Computed values

DFT-LDA run on famatinite Cu3SbS4, Ti_Sb, 1 in 4 (remark: doubtful: it includes the strain energy of another functional's geometry) finished: energy of substitution = -3.0 eV
MACE-MPA-0 (machine-learned potential) run on TeSe3O (#1), Bi_Se (site 4 of 6), 1 in 18 finished: energy of substitution = 0.8 eV
MS-PBEl run on HfTiB4 (#119), Ag_Ti, 1 in 9 (remark: doubtful: it includes the strain energy of another functional's geometry) finished: energy of substitution = 6.4 eV
DFT (PBEsol) run on YPd5Ga (#123), Sn_Ga, 1 in 4 finished: energy of substitution = 0.1 eV
PET-OMat-S (machine-learned potential) run on Tl2ZrF6 (P-3m1), In substituting for Tl, 1 in 6 finished: energy of substitution = 0.4 eV
DFT (PBEsol) run on Hf2Ti2BiSb (I4mm), In substituting for Sb, 1 in 5 finished: energy of substitution = 1.2 eV
HSE06 hybrid DFT run on Sc4IrZn3 (#123), Ta_Sc, 1 in 16 (remark: doubtful: it includes the strain energy of another functional's geometry) finished: energy of substitution = 1.2 eV
r2SCAN meta-GGA run on ilmenite-type CuVO3 (#148), Sb_Cu, 1 in 8 (remark: doubtful: two programs disagree under PBEsol) finished: energy of substitution = 0.8 eV
DFT (PBEsol) run on PdAl (#198), Au_Pd, 1 in 16 (remark: doubtful) finished: energy of substitution = 0.7 eV
DFT-LDA run on InGaSTe (#187), P_Te, 1 in 8 (remark: doubtful: it includes the strain energy of another functional's geometry) finished: energy of substitution = 0.7 eV
TM run on Sc2Mn2O7 (#227), Y_Sc, 1 in 8 (remark: doubtful: it includes the strain energy of another functional's geometry) finished: energy of substitution = -0.5 eV
mBEEF run on Ca2Ni3GaSi4 (C222), Co substituting for Ni (4-fold site), 1 in 9 (remark: doubtful: it includes the strain energy of another functional's geometry) finished: energy of substitution = 0.6 eV